Simulation summary

At the transition-state theory on rev-vdW-DF2//r2SCAN+rVV10 level, H2O adsorbed on a full inhibitor layer of CF3COOH (bound by CF3COOH + OH* → C2O2F3* + H2O; 4.2 per nm²) on a-HfO2 with a surface OH coverage of 6.7 per nm² (1.19 nm² supercell) (remark: r2SCAN+rVV10 missed its lab check on layers' densities and losses; one patch of a glass that a learned potential made) shows an Arrhenius parameter E_a of molecular desorption at 250 °C of 0.99 eV, a log10 of the molecular desorption rate constant in s⁻¹ at 150 °C of 4.8, a log10 of the molecular desorption rate constant in s⁻¹ at 250 °C of 7.0, a log10 of the molecular desorption rate constant in s⁻¹ at 350 °C of 8.6 and a log10 of the molecular desorption rate constant in s⁻¹ at 450 °C of 9.7.